Calculations on NbInO₂S₂ in Cmmm, #65 with LAK (remark: doubtful: it includes the strain energy of another functional's geometry) yield a formation energy per atom of -1.59 eV per atom.
Calculations on Al2Hf2O7 in C2/m with r2SCAN yield a formation energy per atom of -3.40 eV per atom.
With SevenNet-l3i5 (machine-learned potential), we obtain for ZrMoN2 in R-3m a formation energy per atom of -0.89 eV per atom.
With PET-OMat-S (machine-learned potential), we obtain for Hf₂AgSb₃ in P4̄m2, #115 a formation energy per atom of -0.31 eV per atom.
Calculations on Mo₂WCrO₁₂ in Imm2, #44 with LDA yield a formation energy per atom of -2.17 eV per atom.
In the lab, SiC (F-43m) shows a formation enthalpy of -65.3 kJ/mol (cubic, beta, 298.15 K). Calculations on 3C-SiC with PBEsol (remark: doubtful: it includes the strain energy of another functional's geometry) yield a formation energy per atom of -0.27 eV per atom.
Calculations on Ti₄CN₃ in P4/mmm, #123 with PET-OMAD-S (machine-learned potential) yield a formation energy per atom of -1.73 eV per atom.
With PBE, we obtain for NbInS₄ in P6̄m2, #187 (remark: doubtful: it includes the strain energy of another functional's geometry) a formation energy per atom of -0.48 eV per atom.
With RPBE, we obtain for Pb₃PtSe₃Te in P4/mmm, #123 a formation energy per atom of -0.22 eV per atom.
Calculations on ScAgS₂ in R3m, #160 with PBE yield a formation energy per atom of -1.22 eV per atom.
Calculations on Al₆Ni in I4/mmm, #139 with PBE yield a formation energy per atom of -0.18 eV per atom.
Experimentally, MgSiO3 (Pnma) has a formation enthalpy of -1450 kJ/mol (perovskite, 298 K). Calculations on bridgmanite (MgSiO3) in Pnma with PBEsol yield a formation energy per atom of -2.79 eV per atom.